We ran r²SCAN on r²SCAN+rVV10 geometries on a surface S atom (bonded to H and Zn, and to In of the adsorbate; donating an H bond to S; 0.1 Å below the adsorbate-free surface's top heavy atom; one of 2 alike) beside the adsorbed product of the step S-H* + InMe3 → S-InMe2* + CH4 on zinc-blende ZnS(110) surface with one H2S for every top-layer Zn, a third of them dissociated into SH and H (adsorption density 0.82 nm⁻²) (remark: the surface is metastable, as it has a lower form; the product may have lower forms) and found that its Bader charge of S (ground state) is -0.52 e and its Bader charge of S (with the core hole, counting its charge) is -0.38 e.